DFT results

* fluorine substituting for oxygen in amorphous InGaZnO4 generated with a cooling rate of 3 K/ps, oxygen site, original nearest neighbors: Ga 1.85 Å, Zn 2.03 Å, Zn 2.07 Å, Zn 2.09 Å: HSE06 (relaxed in HSE06) (remark: a learned potential made the glass; not checked against measurements; one site in one model) reaction energy for filling the oxygen vacancy with ½F2 (charge state 0 → +1, Fermi level at the CBM, negative if favorable) -4.69 eV, reaction energy for filling the oxygen vacancy with ½F2 (charge state +2 → +1, Fermi level at the CBM, negative if favorable) -4.37 eV